First-principles data

Al4CuRh3 [P4/mmm, No. 123] by MS1 -> density of states within about 0.2 eV of the Fermi energy 0.219 states/eV per atom
GeSnTe3 [P-31m, No. 162] by MS2 -> density of states within about 0.2 eV of the Fermi energy 0.372 states/eV per atom
Ag4In3Y2 [P-3m1, No. 164] by PBEsol -> density of states within about 0.2 eV of the Fermi energy 0.329 states/eV per atom
InMg2Ru [P63/mmc, No. 194] by TM -> density of states within about 0.2 eV of the Fermi energy 0.522 states/eV per atom
Cu6Ni [C2/m, No. 12], +1.5% uniaxial deformation along [010], cell otherwise fixed by r²SCAN -> density of states within about 0.2 eV of the Fermi energy 0.416 states/eV per atom, energy difference ΔE with respect to the unstrained lattice 2.046 meV/atom, longitudinal stress in uniaxial tension (+) or compression (−) 3.744 GPa
N4Ti3V [Cmmm, No. 65], -0.75% (001) biaxial strain by PBEsol -> density of states within about 0.2 eV of the Fermi energy 0.459 states/eV per atom, energy difference ΔE with respect to the unstrained lattice 2.080 meV/atom, mean in-plane stress σ∥ (positive = tensile) -4.944 GPa
Au6LaSi2 [P4/mmm, No. 123], +1.6% biaxial strain parallel to (001), zero out-of-plane strain by r2SCAN+rVV10 -> density of states within about 0.2 eV of the Fermi energy 0.369 states/eV per atom, energy difference ΔE with respect to the unstrained lattice 7.062 meV/atom, mean in-plane stress σ∥ (positive = tensile) 3.652 GPa
MoRh3Ti4 [P4/mmm, No. 123] by r²SCAN -> density of states within about 0.2 eV of the Fermi energy 0.787 states/eV per atom